DFT results

Formula  Symmetry  System  Theory  Remark  Isotropic part of the ¹⁹⁷Au hyperfine tensor [MHz]  ¹⁹⁷Au anisotropic hyperfine coupling b (A_∥ = a + 2b) [MHz]
diamond cubic Si  Fd-3m  Al on Si's site next to Au on Si's site, charge 0, spin 1, about C3v symmetry, nucleus: Au with 3 Si at 2.42 Å and 1 Al at 2.56 Å, part of the defect and with the most spin  PBEsol on HSE06 geometries  transition-metal guests' couplings missed their lab check; the ground state is unsure; the orbital term is left out, and may be large  -16.0  -7.85